DFT results

At the PBE+D3 level, zinc-blende BP [F-43m] shows a hole conductivity effective mass (directional harmonic mean) of 0.285 m0.
At the DFT (PBE) level, rhombohedral Zn5STe4 [R3m] shows a hole conductivity effective mass (directional harmonic mean) of 0.184 m0.
According to LAK, tetragonal PbAl2HfO6 [P4/mmm] (remark: doubtful) has a hole conductivity effective mass (directional harmonic mean) of 2.453 m0.
At the DFT (PBE) level, tetragonal Ba2SrTi3O9 [P4/mmm] (remark: doubtful) shows a hole conductivity effective mass (directional harmonic mean) of 1.171 m0.
At the DFT (PBE) level, Be2YN2Cl [P-6m2] (remark: doubtful) shows a hole conductivity effective mass (directional harmonic mean) of 1.218 m0.
According to PW91, rhombohedral Al2PAs [R3m] has a hole conductivity effective mass (directional harmonic mean) of 0.278 m0.
According to TPSS, trigonal MgHgZn6S8 [P3m1] has a hole conductivity effective mass (directional harmonic mean) of 0.555 m0.
According to r2SCAN meta-GGA, monoclinic Ag3VO4 (-2.25% biaxial strain in the (001) plane, other dimensions held) has a hole conductivity effective mass (directional harmonic mean) of 1.149 m0, a total energy per atom referenced to zero strain of 6.949 meV per atom and an average in-plane normal stress (+ tensile, − compressive) of -3.624 GPa.
At the BLYP+D3(BJ) level, rhombohedral InAl2GaO6 [R3] (+3% biaxial strain in the (0001) plane) (remark: doubtful) shows a hole conductivity effective mass (directional harmonic mean) of 2.009 m0.
According to rSCAN, tetragonal BaSrTi2O6 [P4mm] (+3% biaxial strain in the (001) plane, other dimensions held) has a hole conductivity effective mass (directional harmonic mean) of 1.249 m0, a total energy per atom referenced to zero strain of 26.54 meV per atom and an average in-plane normal stress (+ tensile, − compressive) of 11.14 GPa.
According to DFT-LDA, tetragonal CdSn3O4 [P4mm] has a hole conductivity effective mass (directional harmonic mean) of 0.899 m0.
At the DFT-LDA level, CdTe shows a hole conductivity effective mass (directional harmonic mean) of 0.125 m0. When it is measured, the hole mass is 0.63 m_e (zincblende, 300 K).
According to DFT-LDA, monoclinic CdMnSe2 [Cm] (+0.75% uniaxial strain along [001]) (remark: doubtful) has a hole conductivity effective mass (directional harmonic mean) of 0.362 m0.
At the revPBE+D3(BJ) level, rhombohedral GaAlP2 [R3m] shows a hole conductivity effective mass (directional harmonic mean) of 0.278 m0.
At the r2SCAN meta-GGA level, α-Cr2O3 (+2% biaxial strain in the (10-10) plane) (remark: doubtful) shows a hole conductivity effective mass (directional harmonic mean) of 2.945 m0.
At the DFT (PBEsol) level, rhombohedral Hf8O13 [R-3] (+1.6% biaxial strain in the (10-10) plane) (remark: doubtful) shows a hole conductivity effective mass (directional harmonic mean) of 0.770 m0.
According to r2SCAN+rVV10, litharge (PbO) (+2.25% biaxial strain in the (001) plane) (remark: doubtful) has a hole conductivity effective mass (directional harmonic mean) of 2.148 m0.
According to DFT (PBE), tetragonal Li2CaSiO4 [I-42m] (at 7.5 GPa) has a hole conductivity effective mass (directional harmonic mean) of 1.775 m0.
At the PBE+D3(BJ) level, monoclinic CuAlCl2Br2 [Cm] (remark: doubtful) shows a hole conductivity effective mass (directional harmonic mean) of 2.826 m0.
According to DFT-LDA, trigonal GeBi2Sb2S7 [P3m1] has a hole conductivity effective mass (directional harmonic mean) of 0.400 m0.
At the DFT (PBEsol) level, an isolated sheet of WMoS2Te2 (+1% biaxial strain in its plane) shows a hole conductivity effective mass (directional harmonic mean) of 0.531 m0, a total energy per atom referenced to zero strain of 2.378 meV per atom and a mean normal membrane stress (tension positive) of 1.270 N/m.
At the PBEsol+D3(BJ) level, β-Si3N4 (-2% uniaxial strain along [1-100]) shows a hole conductivity effective mass (directional harmonic mean) of 0.985 m0, a total energy per atom referenced to zero strain of 4.052 meV per atom and a σ_uniaxial (tensile > 0) of -6.019 GPa.
At the DFT (PBEsol) level, cubic Cs2ScTlCl6 [Fm-3m] (+0.8% biaxial strain in the (001) plane) shows a hole conductivity effective mass (directional harmonic mean) of 0.664 m0, a total energy per atom referenced to zero strain of 0.521 meV per atom and an average in-plane normal stress (+ tensile, − compressive) of 0.408 GPa.
According to DFT (PBE), tetragonal CuScS2 [I-42d] has a hole conductivity effective mass (directional harmonic mean) of 1.448 m0.
At the PBE+U level, tetragonal LiAuRe2O8 [I-4] (remark: doubtful) shows a hole conductivity effective mass (directional harmonic mean) of 2.057 m0.
At the DFT (PBE) level, SnSi5C6 [P3m1] (+1.6% uniaxial strain along [0001]) shows a hole conductivity effective mass (directional harmonic mean) of 0.595 m0, a total energy per atom referenced to zero strain of 4.148 meV per atom and a σ_uniaxial (tensile > 0) of 7.291 GPa.
According to MS2, rhombohedral Cs2CdSe2O6 [R-3m] (remark: doubtful) has a hole conductivity effective mass (directional harmonic mean) of 1.997 m0.
At the LDA (VWN) level, MoSeTe [P-6m2] shows a hole conductivity effective mass (directional harmonic mean) of 0.769 m0.
According to rSCAN, tetragonal ScInN2 [P4/mmm] (remark: doubtful) has a hole conductivity effective mass (directional harmonic mean) of 0.526 m0.
At the LAK level, orthorhombic MgCd2SnO4 [Amm2] (+2% uniaxial strain along [010], other dimensions held) shows a hole conductivity effective mass (directional harmonic mean) of 0.760 m0.
At the rev-vdW-DF2 level, Mo4S3Se4Te [P3m1] shows a hole conductivity effective mass (directional harmonic mean) of 1.132 m0.
According to rVV10, orthorhombic WMo3Se4Te4 [Imm2] (+0.75% biaxial strain in the (010) plane) has a hole conductivity effective mass (directional harmonic mean) of 1.290 m0, a total energy per atom referenced to zero strain of 1.315 meV per atom and an average in-plane normal stress (+ tensile, − compressive) of 1.160 GPa.